First-principles data

monoclinic Rb₂Zn₂O₃ (C2/m, monoclinic) was studied in HSE06, where its theoretical band gap equals 3.07 eV.
hexagonal FeCm₄OS₆ (P6₃mc, hexagonal) was studied in r2SCAN, where its nearest neighbours (Cm–O) equals 2.30 Å, its nearest neighbours (Fe–S) equals 2.46 Å and its nearest neighbours (Cm–S) equals 2.72 Å.
tetragonal Y₂Pd₄CuSb₃ (P-4m2, tetragonal) was studied in r2SCAN, where its density equals 8.36 g/cm³.
Within r2SCAN shifted to the HSE06 gap, tetragonal MgZrN₂ (I4₁/amd, tetragonal) is found to have a theoretical onset above band gap of 1.02 eV, an onset of direct absorption at 10 per μm of 3.29 eV, a direct absorption at 589 nm of 0.040 per μm and an efficiency of an ideal solar cell 0.5 μm thick by direct absorption of 6.4 %.
Within r2SCAN, monoclinic Sc₆SbP₂S₃ (C2/m, monoclinic) is found to have an energy of formation of -1.80 eV/atom.
Within r2SCAN+U, LiMoO2 (C2/m) is found to have an electron density of states mass of 8.9 m_e, an effective density of conduction states at 300 K of 6.7e+20 per cm³, a distance to the next conduction band of its spin of 0.03 eV, a hole mass of 5.3 m_e, a hole density of states mass of 9.7 m_e and an effective density of valence states at 300 K of 7.6e+20 per cm³.
Within r2SCAN+U shifted to the HSE06 gap, orthorhombic RbAlVF₆ (Imma, orthorhombic) is found to have an onset of direct absorption at 1 per μm of 5.55 eV, a theoretical onset above band gap of 2.00 eV, an onset of direct absorption at 10 per μm of 9.81 eV, a direct absorption at 589 nm of 0.00 per μm and an efficiency of an ideal solar cell 0.5 μm thick by direct absorption of 0.0 %.
cubic YMn₇O₁₂ (Im-3, cubic) was studied in r2SCAN+U, where its states at the Fermi level per eV per atom of its element (Y 4d) equals 0.018, its states at the Fermi level per eV per atom of its element (Mn 3d) equals 0.22 and its states at the Fermi level per eV per atom of its element (O 2p) equals 0.10.
monoclinic LiMn₅Cl₁₂ (C2/m, monoclinic) was studied in r2SCAN+U+rVV10, where its energy above hull equals 9 meV/atom and its density equals 2.92 g/cm³.
orthorhombic TlHgAsS₃ (Cmce, orthorhombic) was studied in HSE06, where its theoretical least direct gap equals 2.47 eV, its theoretical band gap with spin-orbit coupling equals 2.03 eV and its theoretical least direct gap with spin-orbit coupling equals 2.40 eV.
Within r2SCAN, orthorhombic LiCeZrS₄ (Imma, orthorhombic) is found to have a field gradient Vzz (Li) of 0.03 ×10²¹ V/m², a field gradient Vzz (Zr) of -2.97 ×10²¹ V/m², a field gradient's asymmetry (Zr) of 0.30, a quadrupole coupling size (Zr) of 12.7 MHz and a highest NQR line (Zr) of 3.73 MHz.
Within r2SCAN+rVV10, monoclinic ordered Cs₁.₅K₀.₅ThSe₃ (C2/m, monoclinic) is found to have a theoretical band gap of 2.02 eV.